{"compound": "ordered AlSe0.5S0.5", "space_group": "No. 65", "system": "3 + 3 superlattice", "method": "DFT-HSE06", "mean distance from Se to its 5 nearest neighbours [Å]": 2.659}